| Compound | Case | Theory | Remark | Result |
|---|---|---|---|---|
| adsorbed HF on amorphous Ta$_2$O$_5$ at an OH coverage of 4.7 groups per nm² | associative (non-dissociative) adsorption at 0.79 nm⁻² | RPBE-D3//r2SCAN+rVV10 | not checked against measurements; one small patch, and a learned potential made the glass; the surface is metastable, as it has a lower form | electronic adsorption energy ΔE$_{ads}$, exothermic negative -0.80 eV |
| HBr adsorbed on Si(100)-(2×1), with one H on each dimer atom | coverage 0.85 per nm², intact | HSE06-D3//r2SCAN+rVV10 | not checked against measurements | electronic adsorption energy ΔE$_{ads}$, exothermic negative -0.26 eV |
| HCOOH on the clean rutile SnO$_2$(110) surface | associative (non-dissociative) adsorption at 0.78 nm⁻² | r2SCAN+rVV10 | depends on the slab's thickness; at best metastable, as a reacted form is lower in r2SCAN+rVV10 | electronic adsorption energy ΔE$_{ads}$, exothermic negative -1.47 eV |
| HF adsorbed on bare GaAs(110) | coverage 0.74 per nm², intact | RPA@PBEsol//r2SCAN+rVV10 | not checked against measurements | electronic adsorption energy ΔE$_{ads}$, exothermic negative -0.35 eV |
| pyridine adsorbed on bare β-Si3N4(0001) | associative (non-dissociative) adsorption at 0.67 nm⁻² | CCSD(T)-corrected RPA+rSE//r2SCAN+rVV10 | not checked against measurements; the surface is metastable, as it has a lower form | electronic adsorption energy ΔE$_{ads}$, exothermic negative -5.04 eV |
| O$_2$(ads) on IrSi(011) (b < a < c setting) with outermost Si layer | - | r2SCAN+rVV10//rev-vdW-DF2 | the same calculation in rev-vdW-DF2 missed its lab check; some starts fell apart, so it may be short-lived | adsorbate binding energy (negative = attractive) -2.16 eV; E$_f$ (vs. H$_2$O(g), H$_2$(g)) 2.81 eV |
| AlEt3 adsorbed on a free monolayer of MoS2 | coverage 0.72 per nm², intact | HSE06-D3//r2SCAN+rVV10 | not checked against measurements; counts from the monomer, though the vapour can be largely dimers | electronic adsorption energy ΔE$_{ads}$, exothermic negative -1.07 eV |
| adsorbed BCl$_3$ on amorphous Al$_2$O$_3$ at an OH coverage of 7.2 groups per nm² | associative (non-dissociative) adsorption at 0.90 nm⁻² | HSE06-D3//r2SCAN+rVV10 | not checked against measurements; one small patch, and a learned potential made the glass; the surface is metastable, as it has a lower form; a bond of the surface opens | electronic adsorption energy ΔE$_{ads}$, exothermic negative -1.97 eV |
| AlMe3 adsorbed on fluorinated bixbyite Y2O3(111), with 3.1 bridging F per nm² | associative (non-dissociative) adsorption at 0.52 nm⁻² | HSE06-D3//r2SCAN+rVV10 | not checked against measurements; counts from the monomer, though the vapour can be largely dimers | electronic adsorption energy ΔE$_{ads}$, exothermic negative -2.71 eV |
| adsorbed NO on Mo(111) | - | r2SCAN+rVV10//rev-vdW-DF2 | the same calculation in rev-vdW-DF2 missed its lab check | adsorbate binding energy (negative = attractive) -3.61 eV; formation energy w.r.t. NH$_3$(g) + H$_2$O(g) + H$_2$(g) 0.85 eV |
| AlMe3 adsorbed on bare 4H-SiC(11-20) | coverage 0.93 per nm², intact | rev-vdW-DF2//r2SCAN+rVV10 | the same calculation in r2SCAN+rVV10 missed its lab check; counts from the monomer, though the vapour can be largely dimers | electronic adsorption energy ΔE$_{ads}$, exothermic negative -2.96 eV |
| C$_2$H$_6$ adsorbate on the Si termination of TiSi(210) (axis convention b < c < a) | - | r2SCAN+rVV10//rev-vdW-DF2 | the same calculation in rev-vdW-DF2 missed its lab check | adsorbate binding energy (negative = attractive) -0.40 eV; E$_f$ (vs. CH$_4$(g), H$_2$(g)) 0.40 eV |
| NH$_3$ on α-quartz SiO$_2$(0001) with 9.7 F per nm² | associative (non-dissociative) adsorption at 0.70 nm⁻² | ωB97M-V//r2SCAN+rVV10 | not checked against measurements | electronic adsorption energy ΔE$_{ads}$, exothermic negative -0.63 eV |
| AlMe3 adsorbed on bare monoclinic HfO2(-111) | associative (non-dissociative) adsorption at 0.76 nm⁻² | HSE06-D3//r2SCAN+rVV10 | not checked against measurements; counts from the monomer, though the vapour can be largely dimers | electronic adsorption energy ΔE$_{ads}$, exothermic negative -2.49 eV |
| BF$_3$* on rutile TiO$_2$(110) fluorinated with 5.2 on-top and 5.2 bridging F per nm² | associative (non-dissociative) adsorption at 0.87 nm⁻² | HSE06-D3//r2SCAN+rVV10 | not checked against measurements; depends on the slab's thickness; the surface is metastable, as it has a lower form | electronic adsorption energy ΔE$_{ads}$, exothermic negative -0.27 eV |
| Si/Ti-terminated Ti$_5$Si$_3$(0001) with adsorbed Si$_2$Cl$_6$ | - | rev-vdW-DF2 | this method missed its lab check; the program warned about an electronic state; some starts fell apart, so it may be short-lived | adsorbate binding energy (negative = attractive) -1.15 eV; formation energy w.r.t. HCl(g) + SiH$_4$(g) + H$_2$(g) -5.89 eV |